Computed values

DFT-r2SCAN predicts that ScTaGe in I4/mmm has a per-atom electron population of the occupied Ge(4p) states of 3.3 and a centroid of the occupied Ge 4p PDOS (EF = 0) of -2.82 eV.
DFT-r2SCAN gives Sb-121 Moessbauer spectrometry of Ba3GaSb2O9 in #164 a chemical isomer shift of antimony with respect to InSb of 2.52 mm/s, a Sb Mössbauer quadrupole coupling constant e²qQ of 0.11 mm/s, an electric field gradient (EFG) Vzz at antimony nuclei of -0.25 ×10²¹ V/m² and an asymmetry parameter η of the Sb EFG tensor of 0.00.
DFT-r2SCAN predicts that LuNiSn in #62 has a ΔHf of -0.7 eV/atom.
DFT-r2SCAN gives Ba4CaCu3O9 in #223 an avg. Bader vol. (Ba) of 23.2 Å^3, an avg. Bader vol. (Ca) of 10.3 Å^3, an avg. Bader vol. (Cu) of 12.6 Å^3 and an avg. Bader vol. (O) of 13.4 Å^3.
r²SCAN+rVV10 gives Cs2GeS3 in #12 an avg. Bader vol. (Cs) of 38.9 Å^3, an avg. Bader vol. (Ge) of 13.4 Å^3 and an avg. Bader vol. (S) of 36.0 Å^3.
DFT-r2SCAN predicts that SrPd2Zn3 in #63 has an absorption cross section per particle volume (C_abs/V) for a small sphere immersed in water, 400 to 700 nm of 25 μm²/μm³ and an absorption cross section per particle volume (C_abs/V) for a small sphere immersed in water, 700 to 1350 nm of 4.7 μm²/μm³.
DFT-r2SCAN gives Li5BSe4 in #59 a first-neighbor distance r(B–Se) of 2.10 angstrom and a first-neighbor distance r(Li–Se) of 2.54 angstrom.
r²SCAN+U predicts that FeWO3F2 in #63 has an energy above the convex hull of 6 meV atom⁻¹ and a volumetric mass density of 5.96 g/cm3.
DFT-r2SCAN gives ZrTiPt in #38 a ΔHf of -0.8 eV/atom.
DFT-HSE06 gives Na4NpS5 in #87 a calculated band gap of 1.5 eV.
DFT-r2SCAN predicts that PrOsH5 in #63 has a ΔHf of -0.5 eV/atom.
DFT-r2SCAN gives LaAu2Zn in Pnma an interband ε2 at 3 eV of 8.8 and an interband ε2 at 5 eV of 8.3.
DFT-r2SCAN gives Ag4ZnAl7 in #164 an interband ε2 at 0.5 eV of 185, an interband ε2 at 0.75 eV of 122, an interband ε2 at 1 eV of 59, an interband ε2 at 1.25 eV of 42, an interband ε2 at 1.5 eV of 35 and an interband ε2 at 2 eV of 22.
DFT-r2SCAN gives Hf2Zn2Al in #65 an unscreened Drude ħω_p of 3.60 eV, a lowest bare plasma energy over all polarisations of 2.91 eV, a ħω of the lowest plasmon of 16.30 eV, a plasmonic figure of merit −ε′/ε″ at 633 nm of 0.06, a solar absorptance at zero transmittance of 43 % and a luminous transmittance T_lum for a 10 nm thin film of 26 %.
DFT-r2SCAN gives Ca3PdAu2Sn3 in P-62m an interband ε2 at 0.5 eV of 21, an interband ε2 at 0.75 eV of 27, an interband ε2 at 1 eV of 30, an interband ε2 at 1.25 eV of 19, an interband ε2 at 1.5 eV of 29 and an interband ε2 at 2 eV of 19.
DFT-r2SCAN predicts that HfFe4Zn in #216 has an interband ε2 at 3 eV of 14 and an interband ε2 at 5 eV of 9.0.